First-principles data

| compound | space group | case | functional | remark | result |
|---|---|---|---|---|---|
| PdCu2Sn4 | R-3m | - | DFT-r2SCAN | - | density of electronic states g(E) within roughly 0.2 eV on either side of the Fermi level 0.350 states/eV per atom |
| tetragonal YCu₆Ge₂ | P4/mmm | substitutional Pb on the Ge site, 1-in-8 replacement | DFT-r2SCAN | - | substitution energy E_sub 1.63 eV |
| K2CdGeSe4 | I-42m | (100) surface, 4.0 Å film | DFT-PBEsol | - | E_vac − E_CBM 3.44 eV |
| CaLa3Te4 | P63/mmc | Se substituting for Te (next to 3 Ca and 3 La), 12.5% Se | WC | - | density of electronic states g(E) within roughly 0.4 eV on either side of the Fermi level 0.613 states/eV per atom |
| trigonal In₃P₂Sb | P3m1 | neutral P self-interstitial, 48 atoms per supercell | B1WC | doubtful | net spin magnetisation per cell 0.001 μB; largest single-site spin moment (m_max) 0.001 μB |
| δ-AuSn | P63/mmc | Ga substituting for Au, 25% Ga | DFT-r2SCAN | - | density of electronic states g(E) within roughly 0.4 eV on either side of the Fermi level 0.380 states/eV per atom |
| tetragonal BaIn₂Te₄ | P4/nbm | (101) surface plane, film 5.4 angstroms in thickness | DFT-PBEsol | - | ionization energy 5.12 eV |
| orthorhombic InNiO₃ | Pnma | (100) surface plane, film 10.6 angstroms in thickness | DFT-r2SCAN | - | E_surf 1.52 J/m2 |